DFT results

With DFT (r2SCAN), we obtain for delafossite CuO2Pr a dimensionless Fröhlich hole–LO-phonon coupling strength of 3.3 and a Frohlich parameter (electron) of 1.9.

With DFT (r2SCAN), we obtain for CaY2O4 (Fd-3m) a dimensionless Fröhlich hole–LO-phonon coupling strength of 4.3 and a Frohlich parameter (electron) of 2.5.

With DFT (r2SCAN), we obtain for wurtz-stannite Ag2CdS4Si a dimensionless Fröhlich hole–LO-phonon coupling strength of 1.3 and a Frohlich parameter (electron) of 0.62.

With DFT (r2SCAN), we obtain for beta-TaON (P21/c) a dimensionless Fröhlich hole–LO-phonon coupling strength of 1.5 and a Frohlich parameter (electron) of 1.1.

With DFT (r2SCAN), we obtain for O6Pb2TiZr (I4mm, tetragonal) a dimensionless Fröhlich hole–LO-phonon coupling strength of 2.3 and a Frohlich parameter (electron) of 3.5.

Calculations on ilmenite-type GeMgO3 with DFT (r2SCAN) yield a dimensionless Fröhlich hole–LO-phonon coupling strength of 5.0 and a Frohlich parameter (electron) of 1.5.

Calculations on tetragonal perovskite O3PbTi with DFT (r2SCAN) yield a dimensionless Fröhlich hole–LO-phonon coupling strength of 1.6 and a Frohlich parameter (electron) of 2.5.

Calculations on tetragonal BaO4W with DFT (r2SCAN) yield a dimensionless Fröhlich hole–LO-phonon coupling strength of 7.8 and a Frohlich parameter (electron) of 5.5.

With DFT (r2SCAN), we obtain for chalcopyrite AlCuSe2 a dimensionless Fröhlich hole–LO-phonon coupling strength of 0.49 and a Frohlich parameter (electron) of 0.22.

Calculations on wollastonite-1A (CaO3Si) with DFT (r2SCAN) yield a dimensionless Fröhlich hole–LO-phonon coupling strength of 10 and a Frohlich parameter (electron) of 2.3.

With DFT (r2SCAN), we obtain for Sr6TiO8 (Fm-3m) a dimensionless Fröhlich hole–LO-phonon coupling strength of 4.7 and a Frohlich parameter (electron) of 3.9.

With DFT (r2SCAN), we obtain for CuPt-ordered InAs0.5P0.5 a dimensionless Fröhlich hole–LO-phonon coupling strength of 0.22 and a Frohlich parameter (electron) of 0.077.

Calculations on CaSc2Se4 (P2/m, monoclinic) with DFT (r2SCAN) yield a dimensionless Fröhlich hole–LO-phonon coupling strength of 1.1 and a Frohlich parameter (electron) of 1.2.

Calculations on Cu2Ga2S3Te (C2, monoclinic) with DFT (r2SCAN) yield a dimensionless Fröhlich hole–LO-phonon coupling strength of 0.38 and a Frohlich parameter (electron) of 0.20.

With DFT (r2SCAN), we obtain for Ba2O3Zn (C2/c, monoclinic) a dimensionless Fröhlich hole–LO-phonon coupling strength of 6.8 and a Frohlich parameter (electron) of 2.1.

Calculations on PtGeSe (Pca21) with DFT (r2SCAN) yield a dimensionless Fröhlich hole–LO-phonon coupling strength of 0.15 and a Frohlich parameter (electron) of 0.11.

With DFT (r2SCAN), we obtain for CaWO4 (I41/a) a dimensionless Fröhlich hole–LO-phonon coupling strength of 4.9 and a Frohlich parameter (electron) of 5.5.

With DFT (r2SCAN), we obtain for CuGa4InSe8 (P-42m, tetragonal) a dimensionless Fröhlich hole–LO-phonon coupling strength of 1.1 and a Frohlich parameter (electron) of 0.31.

With DFT (r2SCAN), we obtain for ordered AlSb0.5As0.5 (I-42d, tetragonal) a dimensionless Fröhlich hole–LO-phonon coupling strength of 0.21 and a Frohlich parameter (electron) of 0.17.

With DFT (r2SCAN), we obtain for 3R-MoSSe a dimensionless Fröhlich hole–LO-phonon coupling strength of 0.025 and a Frohlich parameter (electron) of 0.023.

Calculations on Al2Se4Sr (Cccm, orthorhombic) with DFT (r2SCAN) yield a dimensionless Fröhlich hole–LO-phonon coupling strength of 1.8 and a Frohlich parameter (electron) of 1.5.

With DFT (r2SCAN), we obtain for P3Tc (Pnma, orthorhombic) a dimensionless Fröhlich hole–LO-phonon coupling strength of 0.36 and a Frohlich parameter (electron) of 0.34.

With DFT (r2SCAN), we obtain for O2Si (I-42d, tetragonal) a dimensionless Fröhlich hole–LO-phonon coupling strength of 4.8 and a Frohlich parameter (electron) of 1.7.

Calculations on As4BeCdGe2 (I-4, tetragonal) with DFT (r2SCAN) yield a dimensionless Fröhlich hole–LO-phonon coupling strength of 0.10 and a Frohlich parameter (electron) of 0.087.